TiSiC2 [P3m1, No. 156], Ta(Ti) (site 1 of 3), 1 out of 9 by HSEsol => calculated widest gap near the Fermi level 1.155 eV, calculated gap between filled and empty levels 0.000 eV, net spin moment of the cell 1 μB, largest spin moment on one atom 0.136 μB
Co8AsP3 [Pm] by PET-OMat-S (machine-learned potential) => formation energy -0.4 eV/atom
PdNiSi2(010) surface [Pmmn, No. 59], d_slab = 4.9 Å by DFT (r2SCAN) => density of states within about 0.2 eV of the Fermi level 0.373 states/eV per atom
InGaAlBSb4 [Cm], (010) surface, 6.4 Å film by DFT (PBE) => electron affinity 4.8 eV
TiTaSi4 [F222, No. 22], neutral v(Si) (10-fold site), cell size N_atoms = 36 by r²SCAN+SOC => density of states within about 0.4 eV of the Fermi level 0.309 states/eV per atom
L12 MnNi3(111) surface [Pm-3m, No. 221], d_slab = 6.2 Å by DFT (PBEsol) => net magnetic moment 1.3 μB/atom
CdCl2 [R-3m], sheet, 3 layers by rSCAN => electron affinity 4.2 eV
ordered Cd0.75Mg0.25S0.5Se0.5 [Cmm2, No. 35], neutral Cd(i), 32-atom supercell, referenced to the pure elements by DFT (r2SCAN) => formation energy 2.8 eV
Ga3AsSb2 [P3m1] by DFT (PBE) => lattice constant a 4.291 Å, lattice constant c 10.51 Å
In6Te3Se2S, freestanding sheet by DFT (PBE) => calculated band gap 1.4 eV
InSbSeTe2 [R3m, No. 160], freestanding sheet, 2-layer slab by revPBE+D3 (remark: doubtful) => electron affinity 5.0 eV
TiPdSi2(100) surface [Pmn2_1, No. 31], d_slab = 5.9 Å by DFT (PBE) => work function 4.6 eV
Sn2S3Te [P3m1] by DFT (LDA) => density of states within about 0.4 eV of the Fermi level 0.261 states/eV per atom
AlSb [F-43m], (110) surface, 11.0 Å film by HSE06@PBE => calculated band gap 1.1 eV; vs experiment: bulk AlSb (F-43m): band gap = 1.65 eV (indirect)
CdZn5S3Te3 [P3m1], P substituting for Te (next to 1 Cd and 3 Zn), 1 in 9 by AM05 (remark: doubtful: it includes the strain energy of another functional's geometry) => substitution energy 0.3 eV
TaW2N3 [P-6m2, No. 187], neutral v(W), 24-atom supercell, referenced to the pure elements by DFT (PBEsol) (remark: doubtful: it includes the strain energy of another functional's geometry) => formation energy -1.2 eV